Task: estimate the PBEsol ΔSCF on r2SCAN+rVV10 geometries result for an O atom (bonded to C and Si, and to Ta of the surface) of intact adsorbed SiMe3(OMe) on bare cubic TaN(100), distorted (coverage 0.65 per nm²) (remark: its lab check passed, but had no case like this; the thin slab distorts; the surface is metastable, as it has a lower form; the slab is probably too thin, so it may be 0.4 eV off; at best metastable, as a reacted form is lower; the hole is probably overscreened in this small cell).
Answer: binding energy of the O 1s photoemission line (zero at the Fermi level, calibrated using one measured line) 534.06 eV